First-principles data

H_i near the SiO$_{2}$/Si-strained Si$_{0.75}$Ge$_{0.25}$(110) interface, 0.6 Å into the Si0.75Ge0.25 from interface 2, bonded to 1 O at charge +1, bonded to 1 Si at charge -1 | HISS (remark: one site in one model; its depth differs with its charge; the same calculation in HSE06 missed its lab check) | transition level above valence band of Si0.75Ge0.25 (+1/-1): 0.85 eV